NiCoW2 (110) [Pmmm, no. 47], 4.3 Å film / PET-OMat-S (machine-learned potential) (remark: doubtful) / specific surface energy: 2.38 J/m²
Heusler SnMnNi2 (110) [Fm-3m, no. 225], 8.6 Å film / PBE / net magnetic moment μ: 1.11 μB/atom